Computed values

## CdO (cadmium(II) oxide) (space group I4/m, No. 87), neutral vacant O site, Cd-rich case, periodic cell with 24 atoms
LAK results
remark: doubtful: it includes the strain energy of another functional's geometry
formation energy E_f: 0.09 eV

## MgAuCu2 (space group P4/mmm), neutral Mg-on-Au antisite, 32-atom cell, from the pure elements
r²SCAN+SOC results
remark: doubtful: it includes the strain energy of another functional's geometry
formation energy E_f: 0.92 eV